Simulation summary

We ran DFT-PBEsol on HfZr$_{7}$Pt$_{2}$Cu$_{2}$ (space group #8) and found that its density of states within about 0.4 eV of the Fermi energy is 0.747 states/eV per atom. We ran r²SCAN+SOC on La$_{5}$Ti$_{2}$O$_{12}$ (space group #12) and found that its density of states within about 0.4 eV of the Fermi energy is 0.738 states/eV per atom. We ran rev-vdW-DF2 on Hf$_{2}$V$_{3}$Co (space group #166) (remark: doubtful: the average over energy may be far from the value at the Fermi level itself, and can even change the other way) and found that its density of states within about 0.4 eV of the Fermi energy is 1.070 states/eV per atom. We ran MS-B86bl on Y2AgZn4Al3 (space group P-4m2) (remark: doubtful) and found that its density of states within about 0.4 eV of the Fermi energy is 0.375 states/eV per atom. We ran optB88-vdW on PdCuAl$_{2}$ (space group #123) and found that its density of states within about 0.4 eV of the Fermi energy is 0.207 states/eV per atom. We ran DFT-HSE06 on a Bi substitutional on In (Bi$_{In}$) in Ba$_{4}$In$_{2}$O (space group #141) (1/8 substitution) and found that its density of states within about 0.4 eV of the Fermi energy is 0.296 states/eV per atom. We ran DFT-PBEsol on an Al substitutional on Sn (Al$_{Sn}$) (site 1 of 4) in ordered Sn$_{0.5}$Ge$_{0.5}$ (space group #160) (1/16 substitution) and found that its density of states within about 0.4 eV of the Fermi energy is 0.144 states/eV per atom. When a neutral Ge-on-Pd antisite (Ge$_{Pd}$) in Sc$_{3}$Mn$_{2}$PdGe$_{3}$ (space group #38) (36-site supercell) is calculated with DFT-r2SCAN (remark: not the ground state), the density of states within about 0.4 eV of the Fermi energy is 0.491 states/eV per atom, the spin polarization near the Fermi level is -27.17 %, the M$_{tot}$ per cell is 28.45 Bohr magnetons and the maximum site-projected spin moment is 3.822 Bohr magnetons. When neutral C in an interstitial position (C$_{i}$) in Y$_{3}$Co$_{2}$Al$_{9}$ (space group #71) (28-site supercell) is calculated with r²SCAN+rVV10+SOC, the density of states within about 0.4 eV of the Fermi energy is 0.329 states/eV per atom. When Ti substituting for Zr (site 3 of 3) in Zr10Ga6C (space group P-31m) (10% Ti) is calculated with DFT-PBEsol, the density of states within about 0.4 eV of the Fermi energy is 0.845 states/eV per atom. When a Cu-on-Fe substitution in FeNiSnO4 (space group Imma, #74) (1 in 4) is calculated with DFT-PBEsol, the density of states within about 0.4 eV of the Fermi energy is 0.427 states/eV per atom, the spin polarization near the Fermi level is -49.37 %, the M$_{tot}$ per cell is 5.185 Bohr magnetons and the maximum site-projected spin moment is 3.329 Bohr magnetons. When Cu3Ru3NbIr (space group P3m1) is calculated with DFT-PBEsol, the density of states within about 0.4 eV of the Fermi energy is 0.760 states/eV per atom and the E$_{mix}$ (ref. Cu$_{3}$Ru$_{3}$Ir$_{2}$ and Cu$_{3}$Ru$_{3}$Nb$_{2}$, both P$\bar{3}$m1) is 16.18 meV/atom.